First-principles data

At the r²SCAN level, a neutral missing lanthanum atom (site 1 of 2) in La$_3$YSb$_4$ in Cmmm (32-atom simulation cell) shows a N(E) within ~0.4 eV of E$_F$ of 0.434 states/eV per atom.

According to GGA-PBEsol, gold on the palladium site (site 2 of 3) in Zr$_3$Pd$_5$ in P4/mmm (1 in every 20 substituted) has a N(E) within ~0.4 eV of E$_F$ of 0.605 states/eV per atom.

According to rev-vdW-DF2, TiTaW in P3m1 has a N(E) within ~0.4 eV of E$_F$ of 1.160 states/eV per atom.

At the BLYP level, Ti$_2$RhCuAl$_8$ in P4/mmm shows a N(E) within ~0.4 eV of E$_F$ of 0.529 states/eV per atom.